hybrid DFT (HSE06) predicts that the (110) surface of FeCo2Pt in P4mm (5.6 Å film) has a work function of 4.67 eV.